r2SCAN run on TlNpSbO6 in Imma, #74, Mössbauer signal from 237Np nuclei finished: δ(Np) relative to NpAl2 = -61 mm/s